DFT results

With r2SCAN, we obtain for In₂TeSe (P4/mmm) an electronic DOS in a window of about ±0.2 eV centered on the Fermi energy of 0.395 states/eV per atom and an average band velocity magnitude at EF of 9.008 10⁵ m/s.

With r2SCAN, we obtain for a (001) film of TiC (approx. thickness 13 Å, Hf instead of the outermost Ti) an electronic DOS in a window of about ±0.2 eV centered on the Fermi energy of 0.151 states/eV per atom.